crystal  symmetry  case  method  result
B2 AlRu  -  (2 1 0) slab  DFT (r2SCAN)  work function 4.33 eV
InTi2N MAX phase  -  neutral missing In atom (V_In), In-rich  DFT (PBEsol)  defect formation energy 1.78 eV
SnIn2Te4  I-4  -  r²SCAN+rVV10  density 5.77 g/cm³; energy above competing phases 94 meV/atom; cohesive energy 2.97 eV/atom
PtGa  P213  (201) surface  DFT (r2SCAN)  work function 4.80 eV